Simulation summary

orthorhombic CsPbBr₃ (space group Pnma), -0.8% uniaxial strain along [010]
functional: SOGGA11-X
calculated electronic band gap: 5.32 eV

Bi2 Sb4 Se1 Te8 (space group P3m1)
functional: PBEsol+D3(BJ)
calculated electronic band gap: 0.19 eV

Mg2 Nb2 O7 (space group C2/m)
functional: DFT-r2SCAN
volume per atom: 13.4 Å³/atom

ordered SnSe₀.₅Te₀.₅, sheet
functional: rev-vdW-DF2
orientationally averaged effective hole mass (harmonic average): 0.095 m₀